First-principles data

Q: What does hybrid DFT (HSE06) give for tetragonal LiInSnSe4 (I-4)?
A: The computed smallest valence-to-conduction band separation at the same k-point is 2.31 eV.

Experiment gives ThSi (Pnma) a formation enthalpy of -126 kJ/mol, or -0.653 eV/atom (298 K).
Q: What does DFT (r2SCAN) give for FeB-type thorium monosilicide?
A: The E_form is -0.72 eV/atom.

Q: What does PBEsol, at 300 K with vibrations give for rock-salt calcium monoselenide?
A: The finite-temperature volume V at 300 K (DFT-PBEsol, vibrations included) is 25.65 A^3/atom.

Task: estimate the DD-r2SCANH with spin-orbit coupling result for tetragonal Li2BaGeO4 (I-42m).
Answer: lowest direct band-to-band transition energy minus band gap in DD-r2SCANH 0.00 eV

Task: estimate the DFT (r2SCAN) result for hexagonal LiRh6B4 (P-6m2).
Answer: ρ_calc 8.96 g/cc, atomisation energy per atom 5.63 eV/atom and Fermi-level density of states 0.519 per eV per atom

Q: What does strained cells' stresses (r2SCAN+rVV10) give for MgGa2Te4 (I-4) (temperature: 300, carriers: electrons, doping: 19)?
A: The longitudinal modulus C_L as entered in AMSET is 55 GPa.

Q: What does DFT-PBEsol give for tetragonal Ba2Ru2AuB2 (I4/mmm)?
A: The ρ_ph(300 K) along the most conductive axis is 64.42 μΩ-cm, the electrical resistivity anisotropy ratio (max/min) is 5.05, the phonon-limited electrical resistivity at 77 K from the Ziman formula is 15.73 μΩ-cm, the temperature coefficient of the phonon-limited resistivity at 300 K is 0.37 % per K, the Drude scattering time τ at 300 K is 5.4 fs and the unscreened plasma energy ħω_p calculated with the PBEsol functional is 3.20 eV.

Q: What does DFT (r2SCAN) give for monoclinic Ca5(BO3)3F (Cm)?
A: The ρ_calc is 2.91 g/cc, the signed distance to the hull of all other phases (positive above) is 4 meV/atom and the atomisation energy per atom is 6.31 eV/atom.

Task: estimate the PBE, from the optical spectrum result for monoclinic HfTa3N6 (C2/m) (wavelength: 633, thickness: 10).
Answer: intraband plasma energy ħω_p 3.03 eV

Task: estimate the hybrid DFT (HSE06) result for Cs3Sn2Br9 (P3m1).
Answer: computed electronic band gap 1.21 eV

Task: estimate the DFT (r2SCAN) result for TaNbS (P4/nmm).
Answer: ρ_calc 9.79 g/cc, signed distance to the hull of all other phases (positive above) 8 meV/atom, atomisation energy per atom 6.55 eV/atom and Fermi-level density of states 0.64 per eV per atom

Task: estimate the hybrid DFT (HSE06) result for orthorhombic CsCu2I3 (Cmcm).
Answer: computed electronic band gap 3.24 eV